Computed values

MgTiTeO6 in P-31c
functional: DFT (r2SCAN)
electrons per atom (filled shells, Ti 3d): 1.9
band centre from the valence band top (filled shells, Ti 3d): -2.96 eV
electrons per atom (filled shells, Te 5s): 0.7
band centre from the valence band top (filled shells, Te 5s): -8.99 eV
electrons per atom (filled shells, Te 5p): 1.2
band centre from the valence band top (filled shells, Te 5p): -5.19 eV

RbFeF3 in Cmmm
functional: r²SCAN+U
electrons per atom (filled shells, Rb 4p): 6.0
band centre from the valence band top (filled shells, Rb 4p): -10.15 eV
electrons per atom (filled shells, Fe 3d): 6.1
band centre from the valence band top (filled shells, Fe 3d): -3.36 eV
electrons per atom (filled shells, F 2p): 5.8
band centre from the valence band top (filled shells, F 2p): -4.89 eV

Ga₂AuPt₂ in P4/mbm
functional: DFT (r2SCAN)
electrons per atom (filled shells, Ga 4p): 2.3
band centre from the Fermi level (filled shells, Ga 4p): -4.84 eV

Ag₃La₄ in I4/mmm
functional: DFT (r2SCAN)
electrons per atom (filled shells, La 5d): 2.3
band centre from the Fermi level (filled shells, La 5d): -1.30 eV
electrons per atom (filled shells, La 4f): 0.1
band centre from the Fermi level (filled shells, La 4f): -1.19 eV
electrons per atom (filled shells, Ag 4d): 9.7
band centre from the Fermi level (filled shells, Ag 4d): -5.01 eV